When a Br atom (bonded to Ti, and to Ti of the surface; one of 4 alike) of intact adsorbed TiBr4 on TiN(100) (clean surface) (0.86 nm⁻² coverage) is calculated with r2SCAN+rVV10, the d_Br-Ti is 2.54 angstrom, the adsorbate–surface Br–Ti bond length is 2.66 angstrom and the height along the surface normal, measured from the adsorbate-free slab's topmost heavy atom is 2.6 angstrom.